First-principles data

Task: estimate the DFT (LDA) result for a tellurium dopant on a chlorine site (2-fold site) in NbCl₃I in C2/m (1 in 18).
Answer: total spin moment m_s of the cell 0.998 μB and largest local spin magnetic moment μ_spin 0.330 μB

Q: What does SOGGA give for a neutral H interstitial in La6IrP2Se3 in P-1 (36-atom cell, from the pure elements) (remark: doubtful: it includes the strain energy of another functional's geometry)?
A: The E_f is -0.60 eV.

Q: What does DFT (r2SCAN) give for a neutral iridium antisite on the copper site in intermetallic Ir₃Cu in P4/mmm (32-atom cell)?
A: The mean density of states in a window of roughly ±0.4 eV centred on E_F is 0.845 states/eV per atom.

Q: What does r2SCAN+rVV10+SOC give for a bismuth dopant on a sulfur site (next to 1 Co and 3 Ni) in FeCoNi₄S₈ (iron cobalt nickel sulfide) in I-4m2 (1 in 16) (remark: doubtful: it includes the strain energy of another functional's geometry)?
A: The substitution energy is 1.62 eV.

Task: estimate the hybrid DFT (HSE06) result for Fe₅Sb₂As₂ in Imm2.
Answer: calculated bandgap 0.00 eV

Task: estimate the DFT (r2SCAN) result for Mo3Cr13 in Amm2.
Answer: a-axis length 5.807 angstrom, b 8.193 angstrom and length of lattice vector c 8.219 angstrom

Task: estimate the PBEsol+SOC result for an arsenic dopant on an oxygen site (site 1 of 2) in Al₂O₃ (aluminium oxide) in Pbcn (1 in 24).
Answer: total spin moment m_s of the cell 0.997 μB, largest local spin magnetic moment μ_spin 0.296 μB and maximum absolute site-resolved orbital moment m_orb 0.018 μB

Q: What does DFT (PBEsol) give for Ni5Pt3Pd6Al2 in C2?
A: The atomic volume is 13.2 Å³/atom.